formula	symmetry	case	functional	remark	result
native tungsten oxide, modeled as amorphous WO3 with 4.1 OH groups per nm², relative to amorphous SiO2 with 4.1 OH groups per nm²	-	initial uptake of bis(tert-butylimido)bis(dimethylamido)molybdenum with no inhibitor, precursor at 10 Pa	transition-state theory on HSE06-D3(BJ)//r²SCAN+rVV10 (no better than guessing on published processes)	r2SCAN+rVV10 missed its lab check on sticking probabilities; first steps on ideal surfaces, not a film's selectivity; one patch of a glass that a learned potential made; the slab has a lower form; this approach missed its lab check on selectivity; uptake on SiO2 may be too high; uptake on oxidised W may be too high	log10 of the uptake rate on oxidised W over that on SiO2 at 150 °C 0.0; log10 of the uptake rate on oxidised W over that on SiO2 at 250 °C 0.0; log10 of the uptake rate on oxidised W over that on SiO2 at 350 °C 0.0
TiAl3	No. 139	ruthenium substituting for aluminum, the 2b Al site, D022 structure	LAK + defect scattering theory	not checked against measurements	Tr(Δρ0)/(3c) (c → 0) 31.9 μΩ cm per at.%
the gas-phase dissociation RuH(PF3) → RuH + PF3	-	-	r²SCAN-D4//ωB97X-D3(BJ)	not checked against measurements	ΔE_diss(0 K) 2.26 eV
the reaction BHBr* → BH* + Br* on Mo(321)	-	-	harmonic transition-state theory on RPBE//rev-vdW-DF2	-	log10 of the forward rate constant in s⁻¹ at 200 °C 12.5; log10 of the forward rate constant in s⁻¹ at 300 °C 12.5; log10 of the forward rate constant in s⁻¹ at 400 °C 12.5; log10 of the backward rate constant in site⁻¹ s⁻¹ at 300 °C and unit coverages -3.4
interstitial B at the coincidence interface of C54 TiSi2(001) with Ta-terminated WC-type TaN(0001)	-	most stable site, one solute atom per 1.38 nm², matched at 7:19 surface cells, rotated by 4.2°, TaN strained by -1.2% and -1.8%, with a the shortest axis and c the longest	DFT-r2SCAN	an idealized interface, with no sites tried inside the TaN; the host has moments that may be an artifact	smallest B-Si spacing around the B solute 1.94 Å; smallest B-Ta spacing around the B solute 2.20 Å; smallest B-Ti spacing around the B solute 2.38 Å; atoms-in-molecules (AIM) charge of the B solute atom -2.25 e; volume of the Voronoi polyhedron around the B solute 10.0 Å3
bilayer of α-In2Se3-type Ga2S3 (fourfold side down) on α-In2Se3-type Ga2S3 (fourfold side up) sliding from AcBbA BcCaB to AcBbA CaAbC stacking	-	sites lettered from the bottom, anions in capitals	DFT (LDA)	not checked against measurements; a change to the β form may be easier than sliding	sliding energy barrier 13.92 meV per unit cell; areal sliding energy barrier 1.273 meV/Å²
freestanding (100)-oriented monoclinic Hf0.5Zr0.5O2 (P21/c) thin film with a thickness of 6 cation layers	-	Hf and Zr in alternate planes, with 2 × (O replaced by NH) on each face per 27 Å² cell	PBEsol on r²SCAN+rVV10 geometries	not checked against measurements	surface energy per unit area (mean of both faces, relative to the crystal and free NH3 and H2O at 0 K) 2.6 J/m2; energy above the monoclinic bulk (space group P21/c), with NH3 and H2O referenced to the free molecules at 0 K 738.0 meV per cation; ΔE per O → NH substitution vs. the bare slab (NH3 in, H2O out, negative if favorable) 0.761 eV
gaseous TeBr(NH2)	-	name: amidobromotellurium	ωB97M-V without VV10//ωB97X-D3(BJ)	-	μ 1.67 D